O on N's site with added H near the interface of Si3N4 on the polar faces of GaN, 1.4 Å inside GaN from interface 1, Si3N4/GaN on the (0001) Ga face by HSE06 (remark: one site in one model; a metastable level; includes a wider rearrangement of the stack; this method missed its lab check) -> defect transition level (+1/0) above EV of GaN 0.82 eV
a Ga dangling bond (backed by three N) with added O near the interface of SiO2 on the polar faces of GaN, 0.7 Å into the GaN from interface 1, the Ga face, (0001), of GaN against SiO2 by TASK (remark: one site in one model; a lower structure may be missing; the passivant also bonds to other atoms; the same calculation in HSE06 missed its lab check) -> defect transition level (+1/0) above EV of GaN 0.07 eV, defect transition level (0/-1) above EV of GaN 0.41 eV
O interstitial near the HfO2/GaN(0001) interface, 3.5 Å into amorphous HfO2 from interface 1 (Ga face, (0001), of GaN against HfO2), bonded to 3 Hf + 1 O at charge 0 and to 4 Hf at charge -2 by HISS (remark: one site in one model; includes a wider rearrangement of the stack; not converged with the cell's size; the same calculation in HSE06 missed its lab check) -> defect transition level (0/-2) above EV of GaN 0.89 eV